Computed values

rock-salt beryllium telluride; r²SCAN; near-Fermi-level density of states (DOS, window half-width ≈ 0.2 eV) 0.274 states/eV per atom; Fermi-surface average of v_F 6.812 10⁵ m/s; E − E_ZB 588.3 meV per atom
Nb5Hf (C2/m, no. 12); HSE12s+SOC; near-Fermi-level density of states (DOS, window half-width ≈ 0.2 eV) 1.174 states/eV per atom